a-Si₃N₄ surface bearing 4.3 NH₂ groups and 4.3 NH groups per nm², reaction [C5H7O2]* + Mo(NtBu)2(NMe2)2 → NMe2* + [C5H7O2]Mo(NtBu)2(NMe2) (Mo(NtBu)2(NMe2)2 = bis(tert-butylimido)bis(dimethylamido)molybdenum) at a full inhibitor layer of acetylacetone (enol) (bound by Hacac + NH2* → C5H7O2* + NH3; 3.4 per nm²), A = 1.16 nm² per cell
functional: ωB97M-V//r²SCAN+rVV10
remark: not checked against measurements; crowded by its periodic images; from a constrained structure, not a true saddle; its edge-sharing tetrahedra may be unusually reactive; one patch of a glass that a learned potential made; the slab has a lower form
E_a from the adsorbed state: 5.47 eV

atomic F adsorbed on hydroxylated monoclinic HfO2(-111), with 2.3 terminal OH and 2.3 bridging OH per nm², adsorbate density 0.76 nm^-2
functional: r²SCAN+rVV10
adsorbate net charge from Bader analysis: -0.77 e
ΔE_vac on adsorption: -0.07 eV
magnitude of the net Hirshfeld spin moment on the adsorbate: 0.00 μB

InGaZnO₄ (amorphous, quench rate = 3 K/ps), In atom (with a share of the trapped electrons; neighbours O at 2.13, 2.16, 2.20 and 2.32 Å; nearest metal Ga at 3.11 Å; 1.41 Å from the defect) at an O vacancy (charge 0; the missing O was bonded to 3 In and 1 Zn; nearest metals In at 1.4 Å, In at 2.0 Å, In at 2.7 Å, Zn at 2.7 Å and Ga at 3.1 Å)
functional: LAK ΔSCF on r²SCAN geometries
remark: not checked against measurements; a learned potential made the glass; it may ionize in a larger cell
ΔE_B(In 3d) with respect to the pristine-film In average: -0.82 eV

O_i in a TiN(001)/a-Al₂O₃/TiN(001) stack with 5.2 extra O atoms/nm², 1.7 Å from the outermost electrode layer at interface 1, areal density 8.6×10¹³ cm⁻²
functional: GGA-PBEsol
remark: one site in one model; the defect moves or rebonds away from this site; includes another atom's leaving its site; includes a wider rearrangement of the stack; not checked against measurements
formation energy at the Fermi energy of the electrode, using the O₂ molecule as the chemical potential reference: -1.60 eV

bixbyite scandia, Sc vacancy paired with an O vacancy (VSc–VO), most stable configuration of each charge state
functional: HSE
remark: its two charges lie on unlike sites or axes; not checked against measurements
ε(-/2-) − E_v: 4.66 eV
pressure coefficient of the (-1/-2) transition level relative to the valence band maximum: 9 meV/GPa
pressure coefficient of the (-1/-2) transition level relative to the conduction band, as depth below the CBM: -1 meV/GPa

4H-silicon carbide, O at the C position paired with Al at the Si position (OC–AlSi), 4H polytype, charge -1, C1 symmetry, local vibrational mode: the only one, mainly a stretch of Si-O, in a phonon gap
functional: HSE06 at r²SCAN's lattice
remark: its lab check passed, but had no case like this; the structure may be metastable in r2SCAN
vibrational frequency in the harmonic approximation: 725 1/cm

clean ruthenium (0001) surface, reaction [I]* + HfCp(NMe2)3 → NMe2* + [I]Hf(C5H5)(NMe2)2 (HfCp(NMe2)3 = (cyclopentadienyl)tris(dimethylamido)hafnium) at a full inhibitor layer of iodoethane (bound by EtI → C2H4* + I* + ½ H2; 2.5 per nm²), at a gas pressure of 10 Pa, in a 1.57 nm² simulation cell
functional: transition-state theory on r²SCAN+rVV10
remark: not checked against measurements; from a constrained structure, not a true saddle; with estimated vibrations
log10 of the attempt frequency for reaction from the adsorbed state in s⁻¹ at 250 °C: 8.4
lg(k/s⁻¹) for the reaction starting from the adsorbed state, 250 °C: -13.4

amorphous mixed oxide of indium, gallium and zinc in the atomic proportions 1:3:6, O atom (bonded to 1 Ga and 2 Zn; 3.31 Å from the defect) at interstitial H (charge -1; as H on metal; nearest metals Ga at 1.6 Å, Zn at 2.1 Å, In at 2.7 Å, Zn at 3.2 Å and Ga at 3.3 Å)
functional: HSE06 on r²SCAN geometries
remark: such values missed their lab check; a learned potential made the glass; usually not the lowest form at this charge; includes a lasting rearrangement of the glass
¹⁷O quadrupolar coupling constant C_Q: 4.10 MHz